DFT results

Formula & Case & Functional & Remark & ε_vert(+1 → 0) − E_VBM of 4H-SiC [eV] & Relaxation energy after the vertical transition from charge +1 to 0 [eV] & Mass-weighted distortion ΔQ (+1/0) [amu^½ Å] \\
\hline
missing C atom near the SiO₂/4H-SiC(1-100) interface & 0.2 Å into the 4H-SiC from interface 2, at a site bonded to 1 O + 3 Si & DFT-HSE06 & one site in one model; a metastable level; the defect moves or rebonds away from this site; includes a wider rearrangement of the stack; this method missed its lab check; includes rebonding & 1.27 & 1.19 & 4.1 \\